Compound; Space group; System; Functional; Result
CoGa3(BO3)4; R-3; -; r2SCAN meta-GGA; average volume per atom 8.4 Å3/atom
TiFeCo; Imma; (121) surface; r2SCAN meta-GGA; γ_surf 2.50 J/m^2
Sc2Hf2N3F2; No. 166; -; r2SCAN meta-GGA; average volume per atom 12.0 Å3/atom
HgSb2O6 (0001) surface; No. 162; atoms: as cut; r²SCAN+rVV10; "depth of the valence band maximum below the vacuum level in semilocal DFT 6.08 eV; semilocal electron affinity χ = E_vac − EC 4.91 eV"
TcPt4; No. 166; ISPIN = 1; r2SCAN meta-GGA; "ρ 19.37 g/cm^3; crystal binding energy relative to isolated atoms 5.84 eV atom⁻¹; N(EF) 1.37 per eV per atom"
SrLaAlO4; I4mm; -; r²SCAN, averaged at 300 K, over all directions; ⟨mh*⟩ 1.91 m_e
CuO; No. 2; -; r²SCAN+U+rVV10; magnetic moment per atom 0.00 μB/atom
RePt3; R-3m; -; r2SCAN meta-GGA; average volume per atom 15.1 Å3/atom